DFT results

r2SCAN ΔSCF gives an In atom (with a share of the trapped electrons; neighbours O at 2.11, 2.15 and 2.17 Å; nearest metal Ga at 2.61 Å; 3.44 Å from the defect) at an O vacancy holding one H (charge -1; as H on metal; the missing O was bonded to 2 Ga and 1 Zn; nearest metals Ga at 1.7 Å, Ga at 1.8 Å, Zn at 3.1 Å, Zn at 3.3 Å and In at 3.4 Å) in low-density a-InGaZnO4 (ρ = 5.24 g/cm³) (remark: not checked against measurements; a learned potential made the glass; metals trap two of the electrons, and in HSE06 such forms are almost never as stable as charge +1; without the cell's charged background, about 0.2 eV higher per unit of positive charge) a core-level In 3d binding-energy shift (relative to its element's mean in the defect-free film) of -0.06 eV.